Computed values

compound	space group	functional	peak isothermal entropy change per unit volume in a 5 T field [mJ/(cm³ K)]	maximum magnetic entropy change for a field change of 5 T [J/(kg K)]
nickel platinum fluoride NiPtF6	R-3	classical Monte Carlo in a field (on HSE06's couplings and r2SCAN+U's moments)	101.1	15.8
lutetium manganese oxide Lu2Mn2O7	Fd-3m	classical Monte Carlo in a field (on HSE06's couplings and r2SCAN+U's moments)	55.8	6.9
NiMnIn2O6	P21/c	classical Monte Carlo in a field (on HSE06's couplings and r2SCAN+U's moments)	48.5	6.9